DFT results

rev-vdW-DF2 run on reaction Ti(N(CH3)2)(Cp)* → Ti(Cp)* + N(CH3)2* on N/Ti-terminated TiN(100) (remark: the saddle has no imaginary mode on a rigid slab) finished: d(Ti–N) at the transition state for the bond being cleaved = 4.26 Å, total net Bader charge of the adsorbed species in the TS geometry = 0.05 e, ZPE(TS) − ZPE(reactant state) = -0.04 eV